formula & symmetry & case & functional & remark & result \\
\hline
2H-MoS2 & - & interstitial H (H_i), 2H, expt. lattice, +1 charge state & r²SCAN & such values missed their lab check, which had only other elements & S 2p binding energy shift relative to defect-free bulk in the initial-state approximation (single atom 4.3 Å from the defect centre) 0.44 eV \\
2H-WS2 & P63/mmc & Mo on W's site, 2H polytype, at the measured lattice, charge 0 & r²SCAN & such values missed their lab check, which had only other elements & mean initial-state S 2p binding energy shift of 6 atoms at 2.4 Å from the defect centre, relative to the pristine crystal -0.02 eV; mean initial-state W 4f binding energy shift of 6 atoms at 3.2 Å from the defect centre, relative to the pristine crystal 0.01 eV; mean initial-state S 2p binding energy shift of 3 atoms at 4.0 Å from the defect centre, relative to the pristine crystal 0.00 eV \\